According to SevenNet-l3i5+D3(BJ) (machine-learned potential), In substituting for Zn (site 2 of 3) in MgZnO2 in Cm (1 in 9) has a substitution energy of 0.58 eV. At the r2SCAN+rVV10 level, Pb$_{\mathrm{Sb}}$ in triclinic Bi$_3$SbSeTe$_5$ in P1 (substituted fraction x = 1/4) shows a substitution energy of -0.30 eV.